{"formula": "TaW2N3", "sg": "R32, #155", "xc": "LDA (VWN)", "density of electronic states g(E) within roughly 0.2 eV on either side of the Fermi level [states/eV per atom]": 0.464}
{"formula": "Sc2Co3PtAg2", "sg": "Fmmm, #69", "xc": "DFT (LDA)", "remark": "doubtful: it includes the strain energy of another functional's geometry", "formation energy [eV/atom]": -0.17}
{"formula": "Ga2AlP2As", "sg": "I-4m2, #119", "case": "biaxial ε_∥ = -1.5%, (001) plane", "xc": "PBEsol on HSE06 bands with spin–orbit coupling", "electron mobility averaged over all directions at 300 K [cm²/(V s)]": 370.2, "electron mobility at 300 K averaged over directions in the strained plane [cm²/(V s)]": 318.3, "electron mobility μ_e normal to the strain plane at 300 K [cm²/(V s)]": 474.0, "isotropically averaged hole mobility (T = 300 K) [cm²/(V s)]": 414.6, "mean μ_p within the strained plane at T = 300 K [cm²/(V s)]": 458.7, "hole mobility μ_⊥ at 300 K (perpendicular to the strain plane) [cm²/(V s)]": 326.5}
{"formula": "LaPtGe3", "sg": "I4mm", "case": "+3% uniaxial strain along [001]", "xc": "MACE-MPA-0 (machine-learned potential)", "energy difference ΔE with respect to the unstrained lattice [meV per atom]": 4.914, "uniaxial stress (+ tensile, − compressive) [GPa]": 2.569}
{"formula": "AuZn", "sg": "I41/amd, #141", "xc": "HISS", "density of electronic states g(E) within roughly 0.2 eV on either side of the Fermi level [states/eV per atom]": 0.147}
{"formula": "SrCa4CdSe6", "sg": "C2/m, #12", "case": "biaxial ε_∥ = -2.4%, (010) plane", "xc": "r2SCAN+SOC", "energy difference ΔE with respect to the unstrained lattice [meV per atom]": 10.29, "average in-plane stress (tensile positive) [GPa]": -2.680}
{"formula": "Ba2Zn2SiIn", "sg": "P-6m2", "xc": "DFT-r2SCAN", "density of electronic states g(E) within roughly 0.2 eV on either side of the Fermi level [states/eV per atom]": 0.488}
{"formula": "AlBAs2", "sg": "R3m, #160", "case": "uniaxial [1-100] strain of -3%", "xc": "DFT-HSE06", "computed band gap [eV]": 0.70}
{"formula": "Pd6In3HfGa2", "sg": "Cmmm, #65", "xc": "DFT-r2SCAN", "cell volume per atom [A^3/atom]": 16.6}
{"formula": "Pb2SnMgSe4", "sg": "Pm, #6", "xc": "PBE0", "computed min. direct gap [eV]": 2.559}
{"formula": "SrCu2O3", "sg": "Cmmm, #65", "xc": "DFT-r2SCAN", "cell volume per atom [A^3/atom]": 13.2}
{"formula": "Ga7P3As3Sb", "sg": "R3m, #160", "case": "uniaxial [0001] strain of +2.4%", "xc": "DFT-r2SCAN", "mean ε_trans [%]": -0.389}